Computed values

vdW-DF-cx run on Al2CaSi2O8 (P-3c1) finished: calculated minimum vertical band gap = 4.668 eV
DFT-HSE06 run on ordered W0.5Mo0.5Se1.5S0.5, nanosheet finished: calculated minimum vertical band gap = 2.055 eV